formula & space group & case & method & remark & net spin on the atom (in its Voronoi cell) [electrons] \\
\hline
HfO2 & Pca21 & F on O's site next to Sc on Hf's site, charge +1, spin 1/2, on the O site with 3 Hf at a mean 2.10 Å, about C1 symmetry, nucleus: Hf with 7 O at 2.03 to 2.24 Å, 2.24 Å from the atom with the most spin & DD-PBE0 on HSE06 geometries & a lower, rearranged state exists; the electron may be partly the host's own & -0.012 \\
3C-carborundum & F$\bar{4}$3m, #216 & P–vacancy defect pair (PSi–VSi), 3C polytype, charge -1, spin 1, about Cs symmetry, nucleus: Si with 4 C at 1.83 to 1.91 Å, 3.66 Å from the atom with the most spin, mean of 2 alike & PBEsol on HSE06 geometries & - & 0.014 \\